DFT results

rev-vdW-DF2 gives a two-dimensional structure of GeBi2Te4 (R-3m) (2-layer stack) an ionization energy of 5.04 eV.

DFT (PBE) gives PbSnSeTe (100) (P4/nmm) (d_slab = 6.6 Å) (remark: doubtful: it includes the strain energy of another functional's geometry) a surface energy per unit area of 0.34 J/m^2.

DFT (PBEsol) predicts that Cd2HgS3 (P3m1) has a compression modulus of 61 GPa.

r2SCAN meta-GGA predicts that the (111) surface of Rb2PtI6 (Fm-3m) (19.3 Å film) has an average nearest-neighbor distance ⟨dNN⟩ of 2.968 Å, a slab thickness between the outermost nuclei of 16.21 Å and a minimum nearest-neighbour distance of 2.693 Å.

SevenNet-0 (machine-learned potential) predicts that a Ti dopant on a Ga site (site 1 of 2) in InGa2P3 (P3m1) (1 in every 8 substituted) has a substitutional energy of -0.31 eV.

DFT (PBE) gives C substituting for N (next to 4 Hf and 2 Ti) in Hf2Ti2VN5 (I4mm) (10% C) a mean density of states in a window of roughly ±0.4 eV centred on EF of 0.502 states/eV per atom.

revPBE+D3(BJ) predicts that HInO2 (100) (Pmn21) (d_slab = 8.1 Å) has an ionization energy of 6.05 eV.

MACE-MPA-0 (machine-learned potential) gives a neutral O vacancy in RbLi6BiO6 (R-3m) (28-atom cell, from the pure elements) a defect formation energy of 2.79 eV.